DFT results

a-InGaZnO4 (low density, 5.53 g/cc), O atom (neighbours Ga at 1.80 Å (which has 4 O), In at 2.13 Å (5 O), In at 2.20 Å (5 O); 2.74 Å from the defect) at an O vacancy (charge 0; the missing O was bonded to 2 In and 2 Ga; nearest metals Ga at 1.8 Å, In at 1.9 Å, Ga at 2.4 Å, In at 2.6 Å and Ga at 3.4 Å), 1 eV line broadening, absolute energy scale set by the measured peak of ZnO
functional: r2SCAN with half a core hole
remark: such values missed their lab check; a learned potential made the glass
onset of the O K-edge absorption (where the cross-section reaches 0.25 Mb): 531.94 eV
centroid of the O K-edge absorption (over 528 to 548 eV): 538.48 eV
peak energy of the O K-edge absorption (1st of 3 peaks): 533.2 eV
peak energy of the O K-edge absorption (2nd of 3 peaks): 535.7 eV
peak energy of the O K-edge absorption (3rd of 3 peaks): 543.4 eV

amorphous In-Ga oxide (In:Ga = 1:2), O atom (neighbours Ga at 1.81 Å (which has 5 O), Ga at 1.87 Å (5 O), In at 2.05 Å (7 O)), defect-free, quenched sample 1, 1 eV broadening, energy scale calibrated to ZnO's measured peak
functional: r2SCAN with a full core hole
remark: such values missed their lab check; a learned potential made the glass
onset of the O K-edge absorption (where the cross-section reaches 0.25 Mb): 532.50 eV
centroid of the O K-edge absorption (over 528 to 548 eV): 539.11 eV
peak energy of the O K-edge absorption (1st of 3 peaks): 534.7 eV
peak energy of the O K-edge absorption (2nd of 3 peaks): 538.6 eV
peak energy of the O K-edge absorption (3rd of 3 peaks): 540.8 eV